- B2 IrAl (No. 221): r²SCAN ω_p 4.4 eV, root mean square electron velocity on the Fermi surface 0.74 ×10⁶ m/s, ħω_ln 15 meV, Allen–Dynes root-mean-square phonon frequency ω_2 22 meV, electron-phonon coupling constant λ times mean square phonon energy 47 meV², phonon energy at 50% of the integrated e-ph coupling strength λ 15 meV
- huntite-type holmium aluminium borate: r²SCAN (remark: signs depend on the cell's orientation) electronic part of the linear electro-optic coefficient r11 -0.71 pm/V, electronic part of the linear electro-optic coefficient r41 0.00 pm/V
- CaMg2Zn9 (R-3m): r²SCAN a-axis resistivity at room temperature 15 μΩ-cm, ρ_c(300 K) 14 μΩ-cm
- orthorhombic MgScVS4 (No. 74): r²SCAN and PBEsol+U low-frequency dielectric constant 14.5